Formula, Symmetry, Theory, Result
CaPd8, I4/mmm, r2SCAN meta-GGA, ⟨V_Bader⟩(Ca) 10.9 Å^3; ⟨V_Bader⟩(Pd) 16.4 Å^3
PdAu14In, No. 38, r2SCAN meta-GGA, ⟨V_Bader⟩(Pd) 16.2 Å^3; ⟨V_Bader⟩(Au) 17.8 Å^3; ⟨V_Bader⟩(In) 14.9 Å^3
Sr4RhTi3O12, No. 12, r2SCAN meta-GGA, ⟨V_Bader⟩(Sr) 15.4 Å^3; ⟨V_Bader⟩(Rh) 10.3 Å^3; ⟨V_Bader⟩(Ti) 6.7 Å^3; ⟨V_Bader⟩(O) 12.2 Å^3
CrP4, Cc, r2SCAN meta-GGA, ⟨V_Bader⟩(Cr) 10.0 Å^3; ⟨V_Bader⟩(P) 17.1 Å^3
Ca2Zn3InAl4, No. 115, r2SCAN meta-GGA, ⟨V_Bader⟩(Ca) 14.7 Å^3; ⟨V_Bader⟩(Zn) 25.5 Å^3; ⟨V_Bader⟩(In) 28.6 Å^3; ⟨V_Bader⟩(Al) 16.9 Å^3
TiNbO4, No. 109, r2SCAN+U, ⟨V_Bader⟩(Ti) 8.2 Å^3; ⟨V_Bader⟩(Nb) 8.9 Å^3; ⟨V_Bader⟩(O) 12.8 Å^3
SrAu5, R32, r2SCAN meta-GGA, ⟨V_Bader⟩(Sr) 17.6 Å^3; ⟨V_Bader⟩(Au) 23.0 Å^3
Ni2UO2(PO4)2, No. 12, r2SCAN+U, ⟨V_Bader⟩(Ni) 9.3 Å^3; ⟨V_Bader⟩(U) 14.5 Å^3; ⟨V_Bader⟩(P) 2.8 Å^3; ⟨V_Bader⟩(O) 14.8 Å^3
C10H10BrClN2OS, No. 2, r2SCAN+rVV10, ⟨V_Bader⟩(Cl) 31.8 Å^3
tellurite (TeO2), -, r2SCAN+rVV10, ⟨V_Bader⟩(Te) 17.8 Å^3; ⟨V_Bader⟩(O) 14.0 Å^3
Hf2Pt4Zn3, No. 12, r2SCAN meta-GGA, ⟨V_Bader⟩(Hf) 12.2 Å^3; ⟨V_Bader⟩(Pt) 20.3 Å^3; ⟨V_Bader⟩(Zn) 12.1 Å^3
La4CTe2S, No. 10, r2SCAN+rVV10, ⟨V_Bader⟩(La) 23.3 Å^3; ⟨V_Bader⟩(C) 23.2 Å^3; ⟨V_Bader⟩(Te) 40.3 Å^3; ⟨V_Bader⟩(S) 28.4 Å^3
FeTi4S8, No. 12, r2SCAN meta-GGA, ⟨V_Bader⟩(Fe) 10.5 Å^3; ⟨V_Bader⟩(Ti) 8.9 Å^3; ⟨V_Bader⟩(S) 23.5 Å^3
ScInGe, No. 63, r2SCAN meta-GGA, ⟨V_Bader⟩(Sc) 12.5 Å^3; ⟨V_Bader⟩(In) 22.8 Å^3; ⟨V_Bader⟩(Ge) 27.1 Å^3
Bi4I, C2/m, r2SCAN+rVV10, ⟨V_Bader⟩(Bi) 35.3 Å^3; ⟨V_Bader⟩(I) 44.9 Å^3
KYbSiS4, No. 4, r2SCAN meta-GGA, ⟨V_Bader⟩(K) 22.2 Å^3; ⟨V_Bader⟩(Yb) 14.8 Å^3; ⟨V_Bader⟩(Si) 5.3 Å^3; ⟨V_Bader⟩(S) 32.5 Å^3
K2Au3, No. 71, r2SCAN meta-GGA, ⟨V_Bader⟩(K) 21.2 Å^3; ⟨V_Bader⟩(Au) 30.9 Å^3
La8CoIrAu2, No. 10, r2SCAN meta-GGA, ⟨V_Bader⟩(La) 29.3 Å^3; ⟨V_Bader⟩(Co) 28.4 Å^3; ⟨V_Bader⟩(Ir) 36.5 Å^3; ⟨V_Bader⟩(Au) 40.7 Å^3
Pd6Au5Ga, No. 71, r2SCAN meta-GGA, ⟨V_Bader⟩(Pd) 15.3 Å^3; ⟨V_Bader⟩(Au) 17.6 Å^3; ⟨V_Bader⟩(Ga) 11.4 Å^3
Zr3Ru5Si2, No. 127, r2SCAN meta-GGA, ⟨V_Bader⟩(Zr) 13.2 Å^3; ⟨V_Bader⟩(Ru) 19.7 Å^3; ⟨V_Bader⟩(Si) 10.0 Å^3
CsNaSn2I6, No. 146, r2SCAN+rVV10, ⟨V_Bader⟩(Cs) 42.7 Å^3; ⟨V_Bader⟩(Na) 11.2 Å^3; ⟨V_Bader⟩(Sn) 25.3 Å^3; ⟨V_Bader⟩(I) 54.5 Å^3
Sc5Zr3, No. 31, r2SCAN meta-GGA, ⟨V_Bader⟩(Sc) 16.8 Å^3; ⟨V_Bader⟩(Zr) 35.9 Å^3
Zr2Ni6Zn, P-3m1, r2SCAN meta-GGA, ⟨V_Bader⟩(Zr) 13.5 Å^3; ⟨V_Bader⟩(Ni) 13.3 Å^3; ⟨V_Bader⟩(Zn) 12.5 Å^3
Sr6Au5Sn, No. 71, r2SCAN meta-GGA, ⟨V_Bader⟩(Sr) 19.8 Å^3; ⟨V_Bader⟩(Au) 36.6 Å^3; ⟨V_Bader⟩(Sn) 41.6 Å^3
Mg2Au8Zn, No. 71, r2SCAN meta-GGA, ⟨V_Bader⟩(Mg) 5.5 Å^3; ⟨V_Bader⟩(Au) 21.4 Å^3; ⟨V_Bader⟩(Zn) 10.9 Å^3
MgCu4Al, No. 216, r2SCAN meta-GGA, ⟨V_Bader⟩(Mg) 5.7 Å^3; ⟨V_Bader⟩(Cu) 15.1 Å^3; ⟨V_Bader⟩(Al) 14.1 Å^3
Hf2Ti4Al3N3, No. 15, r2SCAN meta-GGA, ⟨V_Bader⟩(Hf) 14.9 Å^3; ⟨V_Bader⟩(Ti) 9.9 Å^3; ⟨V_Bader⟩(Al) 20.3 Å^3; ⟨V_Bader⟩(N) 11.4 Å^3
Mg5In4Al, No. 123, r2SCAN meta-GGA, ⟨V_Bader⟩(Mg) 7.6 Å^3; ⟨V_Bader⟩(In) 37.3 Å^3; ⟨V_Bader⟩(Al) 33.1 Å^3
Sr2MgZn2, Immm, r2SCAN meta-GGA, ⟨V_Bader⟩(Sr) 23.0 Å^3; ⟨V_Bader⟩(Mg) 22.0 Å^3; ⟨V_Bader⟩(Zn) 38.2 Å^3
Sc3Rh2In3, P-62m, r2SCAN meta-GGA, ⟨V_Bader⟩(Sc) 11.3 Å^3; ⟨V_Bader⟩(Rh) 24.2 Å^3; ⟨V_Bader⟩(In) 25.2 Å^3
Er2Fe2Si2C, No. 12, r2SCAN meta-GGA, ⟨V_Bader⟩(Er) 14.9 Å^3; ⟨V_Bader⟩(Fe) 13.2 Å^3; ⟨V_Bader⟩(Si) 18.7 Å^3; ⟨V_Bader⟩(C) 12.7 Å^3
ZnS2O6F2, No. 147, r2SCAN+rVV10, ⟨V_Bader⟩(Zn) 8.4 Å^3; ⟨V_Bader⟩(S) 3.6 Å^3; ⟨V_Bader⟩(O) 15.1 Å^3; ⟨V_Bader⟩(F) 14.7 Å^3